Simulation summary

Q: What does r²SCAN give for HgAg2SiSeS3 in Cm, no. 8 (temperature: 300, carriers: electrons, doping: 19)?
A: The thermoelectric power factor (PF) anisotropy ratio, best/worst axis, with electron doping optimised for the best axis (AMSET, T = 300 K) is 1.8, the maximum figure of merit zT under electron doping at room temperature using an assumed lattice thermal conductivity is 0.05, the electron deformation potential is 5.4 eV, the high-frequency dielectric constant used as input to AMSET is 7.3, the ε_static as supplied to AMSET is 13.8 and the polar phonon effective energy ħω_eff is 14 meV.

Q: What does r²SCAN give for Ba2Sc2O5 in Ima2 (temperature: 300, carriers: electrons, doping: 19)?
A: The thermoelectric power factor (PF) anisotropy ratio, best/worst axis, with electron doping optimised for the best axis (AMSET, T = 300 K) is 1.3, the maximum figure of merit zT under electron doping at room temperature using an assumed lattice thermal conductivity is 0.09, the electron deformation potential is 1.9 eV, the high-frequency dielectric constant used as input to AMSET is 4.0, the ε_static as supplied to AMSET is 18.3 and the polar phonon effective energy ħω_eff is 59 meV.

Q: What does r²SCAN give for Li2Si2O5 (lithium disilicate) in Ccc2, no. 37 (temperature: 300, carriers: electrons, doping: 19)?
A: The thermoelectric power factor (PF) anisotropy ratio, best/worst axis, with electron doping optimised for the best axis (AMSET, T = 300 K) is 1.1, the maximum figure of merit zT under electron doping at room temperature using an assumed lattice thermal conductivity is 0.09, the electron deformation potential is 2.0 eV, the high-frequency dielectric constant used as input to AMSET is 2.4, the ε_static as supplied to AMSET is 4.9 and the polar phonon effective energy ħω_eff is 85 meV.

Q: What does r²SCAN give for NdLiO2 in P21/c, no. 14 (temperature: 300, carriers: electrons, doping: 19)?
A: The thermoelectric power factor (PF) anisotropy ratio, best/worst axis, with electron doping optimised for the best axis (AMSET, T = 300 K) is 3.4, the maximum figure of merit zT under electron doping at room temperature using an assumed lattice thermal conductivity is 0.23, the electron deformation potential is 1.1 eV, the high-frequency dielectric constant used as input to AMSET is 4.1, the ε_static as supplied to AMSET is 16.9 and the polar phonon effective energy ħω_eff is 67 meV.

Task: estimate the r²SCAN result for rock-salt CaO in Fm-3m (temperature: 300, carriers: electrons, doping: 19).
Answer: thermoelectric power factor (PF) anisotropy ratio, best/worst axis, with electron doping optimised for the best axis (AMSET, T = 300 K) 1.0, maximum figure of merit zT under electron doping at room temperature using an assumed lattice thermal conductivity 0.42, electron deformation potential 3.2 eV and high-frequency dielectric constant used as input to AMSET 3.5

Q: What does r²SCAN give for CdBaPF in P4/nmm, no. 129 (temperature: 300, carriers: electrons, doping: 19)?
A: The thermoelectric power factor (PF) anisotropy ratio, best/worst axis, with electron doping optimised for the best axis (AMSET, T = 300 K) is 13.8, the maximum figure of merit zT under electron doping at room temperature using an assumed lattice thermal conductivity is 0.13, the electron deformation potential is 3.2 eV, the high-frequency dielectric constant used as input to AMSET is 6.5 and the ε_static as supplied to AMSET is 17.4.

Q: What does r²SCAN give for chalcopyrite zinc silicon arsenide (temperature: 300, carriers: electrons, doping: 19)?
A: The thermoelectric power factor (PF) anisotropy ratio, best/worst axis, with electron doping optimised for the best axis (AMSET, T = 300 K) is 1.3, the maximum figure of merit zT under electron doping at room temperature using an assumed lattice thermal conductivity is 0.73, the electron deformation potential is 2.6 eV, the high-frequency dielectric constant used as input to AMSET is 11.0, the ε_static as supplied to AMSET is 12.6 and the polar phonon effective energy ħω_eff is 35 meV.